Simulation summary

Calculations on Ru2IrO5 (Pmn2_1) with r²SCAN (remark: the magnetic order is undecided) yield a magnetic moment of 0.06 μ_B/atom.